Computed values

Compound; Space group; Case; Method; Remark; Result
tetragonal Ga₂MgO₄; P4₁22, no. 91; nitrogen dopant on an oxygen site, Wyckoff position 8d at (0.26, 0.49, 0.99), chemical potential limit that minimizes the defect formation energy; r²SCAN with HSE06 band edges; -; "formation energy with Fermi level at valence band top (charge +1) 1.25 eV; formation energy with Fermi level at valence band top (charge 0) 2.54 eV; formation energy with Fermi level at valence band top (charge -1) 5.11 eV"
cubic Ag₇PS₆; P2₁3, no. 198; fluorine dopant on a sulfur site, Wyckoff position 12b at (0.11, 0.62, 0.12), most favourable chemical potential limit for the defect; r²SCAN with HSE06 band edges; -; "formation energy with Fermi level at valence band top (charge +1) -0.17 eV; formation energy with Fermi level at valence band top (charge -1) 2.62 eV"
zincite (ZnO); -; silicon dopant on a zinc site, at the chemical potential limit most favorable to the defect; r²SCAN with HSE06 band edges; further charges may be stable; "formation energy with Fermi level at valence band top (charge +2) -4.06 eV; formation energy with Fermi level at valence band top (charge +1) -1.67 eV; formation energy with Fermi level at valence band top (charge 0) 0.83 eV"
double perovskite NbInSr₂O₆; P2₁/c, no. 14; indium-on-strontium antisite, at the chemical potential limit most favorable to the defect; r²SCAN with HSE06 band edges; -; "formation energy with Fermi level at valence band top (charge +1) -2.09 eV; formation energy with Fermi level at valence band top (charge 0) 1.75 eV; formation energy with Fermi level at valence band top (charge -1) 5.01 eV"